DFT results

At the PET-OMat-S (machine-learned potential) level, a substitutional Zn impurity at the Ga site (ZnGa) in hexagonal PuGa3 (1/18 substitution) (remark: not the ground state) shows an energy of substitution of 0.4 eV.